* Pb3O4 [#135], Bi-for-Pb substitution (Bi_Pb) (6-fold site), 1 of 12 replaced: Hartree-Fock (remark: doubtful: a hybrid seldom loses a moment, so this one has probably kept a false state from its start) net magnetic moment of the simulation cell (spin only) 0.000 Bohr magnetons, highest spin moment of any atom 0.000 Bohr magnetons
* stannite Cu2HgSnSe4, Nb-for-Sn substitution (Nb_Sn), 1 of 4 replaced: DFT-PBEsol (remark: doubtful) net magnetic moment of the simulation cell (spin only) 0.357 Bohr magnetons, highest spin moment of any atom 0.177 Bohr magnetons
* β-Ga2Se3, Cd-for-Ga substitution (Cd_Ga) (site 2 of 2), 1 of 20 replaced: DFT-r2SCAN net magnetic moment of the simulation cell (spin only) 0.917 Bohr magnetons, highest spin moment of any atom 0.255 Bohr magnetons
* SrCaMnSe3 [Cmcm], neutral Se vacancy (6-fold site), 36-atom cell: DFT-r2SCAN (remark: not the ground state) net magnetic moment of the simulation cell (spin only) 30 Bohr magnetons, highest spin moment of any atom 4.408 Bohr magnetons